DFT results

| formula | symmetry | method | energy per atom referenced to the Imma atomic arrangement [meV/atom] |
|---|---|---|---|
| Pb2SeTe | Fd-3m | r2SCAN | -13.76 |